Simulation summary

RaFeTeO6 in P312, neutral Fe interstitial, 27-atom cell, from the pure elements
functional: DFT-PBEsol
remark: doubtful
formation energy: 2.8 eV

TiRu6Si5 in C2/m, V_Si× center (site 1 of 3), 36-atom cell, from the pure elements
functional: PET-OMAD-S (machine-learned potential)
formation energy: 2.1 eV